Calculations on Al4As3PO16 [I-4] (+1.5% uniaxial strain along [001]) with DFT-PBE yield a V/N of 16.8 Å³/atom.